DFT results

## MgAl2O4 spinel (Fd-3m), Cu on Mg's site
DD-RSH-CAM results
minimum Cu–O interatomic distance in charge state +3: 1.78 Å
Cu displacement from the ideal lattice site, charge state +3: 1.01 Å
minimum Cu–O interatomic distance in charge state +1: 1.86 Å
Cu displacement from the ideal lattice site, charge state +1: 0.03 Å
minimum Cu–O interatomic distance in charge state 0: 1.93 Å
Cu displacement from the ideal lattice site, charge state 0: 0.03 Å

## cubic Sc2O3 (Ia-3), Cu on Sc's site, on the 8a site with 6 O neighbours at a mean 2.12 Å
hybrid DFT (HSE06) results
minimum Cu–O interatomic distance in charge state -1: 2.06 Å
Cu displacement from the ideal lattice site, charge state -1: 0.01 Å
minimum Cu–O interatomic distance in charge state -2: 2.03 Å
Cu displacement from the ideal lattice site, charge state -2: 0.75 Å

## B-Ta2O5 (C2/c), Cu on Ta's site
DD-RSH-CAM results
minimum Cu–O interatomic distance in charge state +4: 1.89 Å
Cu displacement from the ideal lattice site, charge state +4: 0.45 Å
minimum Cu–O interatomic distance in charge state +3: 1.89 Å
Cu displacement from the ideal lattice site, charge state +3: 0.46 Å
minimum Cu–O interatomic distance in charge state +2: 1.90 Å
Cu displacement from the ideal lattice site, charge state +2: 0.52 Å

## Pb₂ZrTiO₆ (PZT 50/50) (R3m), interstitial Cu (Cuᵢ)
hybrid DFT (HSE06) results
remark: this charge state isn't settled
minimum Cu–O interatomic distance in charge state +3: 1.83 Å
minimum Cu–O interatomic distance in charge state +2: 1.95 Å
minimum Cu–O interatomic distance in charge state +1: 2.04 Å
minimum Cu–O interatomic distance in charge state -1: 1.92 Å

## cubic indium oxide, Cu at the In position (Cu_In), site 8a, first coordination shell 6 × O, average site–O distance 2.18 Å
DFT (r2SCAN) results
remark: this charge state isn't settled
minimum Cu–O interatomic distance in charge state +2: 1.96 Å
Cu displacement from the ideal lattice site, charge state +2: 0.00 Å
minimum Cu–O interatomic distance in charge state +1: 1.94 Å
Cu displacement from the ideal lattice site, charge state +1: 0.00 Å
minimum Cu–O interatomic distance in charge state 0: 2.05 Å
Cu displacement from the ideal lattice site, charge state 0: 0.00 Å

## ferroelectric lithium niobate, interstitial Cu (Cuᵢ)
hybrid DFT (HSE06) results
remark: the guest may have taken a host atom's site
minimum Cu–O interatomic distance in charge state +4: 1.97 Å
minimum Cu–O interatomic distance in charge state +3: 1.99 Å
minimum Cu–O interatomic distance in charge state +2: 1.98 Å
minimum Cu–O interatomic distance in charge state +1: 1.99 Å
minimum Cu–O interatomic distance in charge state 0: 2.00 Å

## MgO (Fm-3m), Cu on Mg's site
DD-RSH-CAM results
minimum Cu–O interatomic distance in charge state +2: 1.90 Å
Cu displacement from the ideal lattice site, charge state +2: 0.13 Å
minimum Cu–O interatomic distance in charge state +1: 2.00 Å
Cu displacement from the ideal lattice site, charge state +1: 0.00 Å
minimum Cu–O interatomic distance in charge state 0: 2.07 Å
Cu displacement from the ideal lattice site, charge state 0: 0.00 Å

## ferroelectric orthorhombic hafnium oxide, interstitial Cu (Cuᵢ)
DD-RSH-CAM results
remark: this charge state isn't settled
minimum Cu–O interatomic distance in charge state -3: 2.00 Å